Simulation summary

crystal	symmetry	case	functional	remark	result
Mg2La3Sn	Cmmm	-	r2SCAN	-	formation energy from the elements -0.40 eV/atom
BiAlB2O6	C2, no. 5	under +2.25% shear between [100] and [010]	LDA	-	calculated smallest direct gap 4.210 eV
MgCd2Sn2S5	R-3m, no. 166	-	HSE06	-	volume per atom 21.5 Å^3/atom
LiRhS2	R-3m, no. 166	-	QSGW	-	calculated smallest direct gap 2.260 eV
Ni2CoCuSn4	P-3m1	-	PBEsol	-	calculated E_gap 0.00 eV
Ti4VIn3	I4/mmm, no. 139	+1% axial strain in the [100] direction	r2SCAN+SOC	-	average DOS within approximately ±0.2 eV of the Fermi level 0.575 states/eV per atom; strain energy 0.735 meV atom⁻¹; axial stress under uniaxial loading (tensile positive) 0.950 GPa
AlGa	Cmcm	-	RPA@r2SCAN	doubtful: it includes the strain energy of another functional's geometry	formation energy from the elements 0.14 eV/atom
Sc6AsN5	P31m, no. 157	(0001) in-plane biaxial strain of +1%, no out-of-plane cell relaxation	PET-MAD-S 1.6 (machine-learned potential)	-	strain energy 2.783 meV atom⁻¹; ⟨σ∥⟩ (tension positive) 2.753 GPa